{"formula": "beta-Si3N4", "case": "Ti-on-Si substitution complexed with a Si-on-N antisite defect, charge 0, spin 1/2, on the N site with 3 Si at a mean 1.73 Å, about Cs symmetry, nucleus: Ti with 4 N at 2.15 to 2.52 Å and 1 Si at 2.32 Å, part of the defect and with the most spin", "xc": "DD-PBE0 on HSE06 geometries", "remark": "transition-metal guests' couplings missed their lab check; the orbital term is left out, and may be large", "axial ⁴⁷Ti hyperfine coupling b (A∥ = a + 2b) [MHz]": 12.4}
{"formula": "surface reaction RuH2(PF3)4(a) → RuH2(PF3)3(a) + PF3(a) on Al-terminated RuAl(100) with H preadsorbed at 13.6 atoms nm⁻²", "case": "1.61 nm² cell", "xc": "optB88-vdW//rev-vdW-DF2", "remark": "the same calculation in rev-vdW-DF2 missed its lab check on clean surfaces' barriers; only an estimate, as no saddle converged; the clean surface's value is doubtful", "energy of the transition state less that on the clean surface, both relative to the gas [eV]": -0.14}